Calculated properties

| crystal | system | method | maximum restoring force on OH [eV/Å] | vertical displacement of OH at maximum force [Å] | off-normal angle of the OH trajectory as it gets clear of the surface [°] | lateral kinetic energy of OH as it clears the surface [eV] | internal (rotational + vibrational) kinetic energy of the ejected OH as it comes clear [eV] | lattice kinetic energy as the departing OH clears the slab [eV] |
|---|---|---|---|---|---|---|---|---|
| initially bare monoclinic HfO2(-111), then modified (added HBr: 0.8 per nm²) | recoil ejection of OH from the surface, kick along the outward normal to the group OH as a whole, which has 2 O-Hf bonds to the surface and whose O lies 1.11 Å below the highest atom, 1.31 nm² cell at 0 K, one trajectory after a recoil of 7.527 eV | r2SCAN molecular dynamics | 3.66 | 0.71 | 30 | 0.23 | 0.07 | 0.22 |